First-principles data

| Crystal | System | Theory | Remark | ΔBE(Zn 2p) relative to the Zn mean in the defect-free film [eV] |
|---|---|---|---|---|
| amorphous InGaZnO4 of low density (5.24 g/cm³) | Zn atom (neighbours O at 1.92, 1.95 and 2.34 Å; H at 1.64 Å; nearest metal Zn at 2.64 Å; 1.64 Å from the defect) at interstitial H (charge -1; as H on metal; nearest metals Zn at 1.6 Å, Zn at 1.8 Å, Zn at 3.3 Å, Ga at 3.4 Å and Ga at 3.7 Å) | HSE06 ΔSCF on r²SCAN geometries | not checked against measurements; a learned potential made the glass; usually not the lowest form at this charge; without the cell's charged background, about 0.2 eV higher per unit of positive charge | 0.30 |